DFT results

## Li2CdTiO4 (Pmn21), temperature: 300, grain: 20
Boltzmann equation in r2SCAN results
average κL at 300 K (BTE, r2SCAN): 5.90 W/(m K)
lattice thermal conductivity along the least conductive direction at 300 K (BTE, r2SCAN): 3.60 W/(m K)
ratio of κL in the most conductive direction to that in the least conductive at 300 K (Boltzmann transport, r²SCAN): 2.33
mean phonon Γ/ω at 300 K (r2SCAN BTE): 2.06 %
coherence fraction κC/(κP + κC) at 300 K from r2SCAN BTE calculations: 4.66 %
direction-averaged κL (r2SCAN, 300 K, 20 nm grains): 2.37 W/(m K)

## Al5As3S3 (Cm), temperature: 300, grain: 1
Boltzmann equation in r2SCAN results
average κL at 300 K (BTE, r2SCAN): 20.58 W/(m K)
lattice thermal conductivity along the least conductive direction at 300 K (BTE, r2SCAN): 18.15 W/(m K)
ratio of κL in the most conductive direction to that in the least conductive at 300 K (Boltzmann transport, r²SCAN): 1.24
mean phonon Γ/ω at 300 K (r2SCAN BTE): 0.48 %
coherence fraction κC/(κP + κC) at 300 K from r2SCAN BTE calculations: 0.40 %
isotropically averaged lattice contribution to the thermal conductivity at 300 K for a crystallite size of 1 nm (Boltzmann equation, r2SCAN functional): 0.597 W/(m K)

## half-Heusler SnPtHf, temperature: 300, grain: 20
Boltzmann equation in r2SCAN+rVV10 results
average κL at 300 K (BTE, r2SCAN): 18.42 W/(m K)
lattice thermal conductivity along the least conductive direction at 300 K (BTE, r2SCAN): 18.42 W/(m K)
ratio of κL in the most conductive direction to that in the least conductive at 300 K (Boltzmann transport, r²SCAN): 1.00
mean phonon Γ/ω at 300 K (r2SCAN BTE): 0.30 %
coherence fraction κC/(κP + κC) at 300 K from r2SCAN BTE calculations: 0.00 %
mean phonon thermal conductivity κph at 300 K and 20 nm grain size calculated using r2SCAN with van der Waals corrections: 5.256 W/(m K)
experimental value: thermal conductivity 14.9 W/(m K) (half-Heusler, 298 K)

## MgGa2SnN4 (Pc), temperature: 300
Boltzmann equation in r2SCAN+rVV10 results
average κL at 300 K (BTE, r2SCAN): 60.22 W/(m K)
lattice thermal conductivity along the least conductive direction at 300 K (BTE, r2SCAN): 56.17 W/(m K)
ratio of κL in the most conductive direction to that in the least conductive at 300 K (Boltzmann transport, r²SCAN): 1.13
mean phonon Γ/ω at 300 K (r2SCAN BTE): 0.37 %
coherence fraction κC/(κP + κC) at 300 K from r2SCAN BTE calculations: 0.21 %

## In2ZnGeN4 (Pmn2_1), temperature: 300
Boltzmann equation in r2SCAN results
average κL at 300 K (BTE, r2SCAN): 33.24 W/(m K)
lattice thermal conductivity along the least conductive direction at 300 K (BTE, r2SCAN): 31.33 W/(m K)
ratio of κL in the most conductive direction to that in the least conductive at 300 K (Boltzmann transport, r²SCAN): 1.16
mean phonon Γ/ω at 300 K (r2SCAN BTE): 0.70 %
coherence fraction κC/(κP + κC) at 300 K from r2SCAN BTE calculations: 0.41 %

## AgMg2InS4 (Pmn21), temperature: 300
Boltzmann equation in r2SCAN results
average κL at 300 K (BTE, r2SCAN): 2.56 W/(m K)
lattice thermal conductivity along the least conductive direction at 300 K (r2SCAN): 2.16 W/(m K)
ratio of κL in the most conductive direction to that in the least conductive at 300 K (Boltzmann transport, r²SCAN): 1.37
mean phonon Γ/ω at 300 K (r2SCAN BTE): 2.24 %
coherence fraction κC/(κP + κC) at 300 K from r2SCAN BTE calculations: 5.73 %

## ZnGeAsP (Cc), temperature: 300
Boltzmann equation in r2SCAN results
average κL at 300 K (BTE, r2SCAN): 22.50 W/(m K)
lattice thermal conductivity along the least conductive direction at 300 K (BTE, r2SCAN): 21.27 W/(m K)
ratio of κL in the most conductive direction to that in the least conductive at 300 K (Boltzmann transport, r²SCAN): 1.13
mean phonon Γ/ω at 300 K (r2SCAN BTE): 0.71 %
coherence fraction κC/(κP + κC) at 300 K from r2SCAN BTE calculations: 0.36 %

## InCd2AgS4 (Pmn2_1), temperature: 300
Boltzmann equation in r2SCAN+rVV10 results
average κL at 300 K (BTE, r2SCAN): 1.88 W/(m K)
lattice thermal conductivity along the least conductive direction at 300 K (BTE, r2SCAN): 1.80 W/(m K)
ratio of κL in the most conductive direction to that in the least conductive at 300 K (Boltzmann transport, r²SCAN): 1.08
mean phonon Γ/ω at 300 K (r2SCAN BTE): 1.98 %
coherence fraction κC/(κP + κC) at 300 K from r2SCAN BTE calculations: 6.20 %